DFT results

| compound | case | theory | remark | C_Q (e²qQ/h) of ¹⁷O [MHz] | ηQ |
|---|---|---|---|---|---|
| amorphous InGaZnO4 of low density (5.53 g/cm³) | O atom (neighbours Zn at 1.96 Å (which has 4 O), Zn at 2.14 Å (4 O), In at 2.14 Å (6 O), In at 2.21 Å (3 O); 2.95 Å from the defect) at an O vacancy (charge 0; the missing O was bonded to 2 In and 1 Zn; nearest metals In at 1.6 Å, In at 1.9 Å, Zn at 3.4 Å, Zn at 3.4 Å and Zn at 3.5 Å) | HSE06 on r2SCAN geometries | such values missed their lab check; a learned potential made the glass | 2.16 | 0.55 |